Within LDA, P_As in Ca2ZnNAs (P4/mmm) (12.5% P) is found to have an average DOS within approximately ±0.4 eV of the Fermi level of 0.117 states/eV per atom.